| Crystal | Symmetry | Method | ρ [g/cm³] | Decomposition energy (negative if stable) [meV per atom] | Cohesive energy E_c [eV/atom] | measured |
|---|---|---|---|---|---|---|
| CsS3 | P-1 | r²SCAN | 2.98 | -4 | 3.05 | density 3.076 g/cm³ (triclinic) |
| GdH2Cl | No. 166 | r²SCAN+rVV10 | 5.45 | -21 | 3.98 | - |